| crystal | functional | interface separation energy [J/m2] | shortest interatomic distance across the interface [angstrom] | contact potential difference [eV] |
|---|---|---|---|---|
| cubic Na (110)/cubic LiGa (110) | r²SCAN+rVV10 | 0.943 | 2.85 | -1.20 |